Computed values

We ran GGA-PBE on H₂NbSc (space group Pmmm) (uniaxial strain ε = +1.6% along [100]) and found that its lowest ω_opt(Γ) (< 0 if imaginary) is 140.2 cm⁻¹.